With Stillinger-Weber (force field), we obtain for Hg3CdSTe3 (Amm2) a bulk modulus of 47 GPa.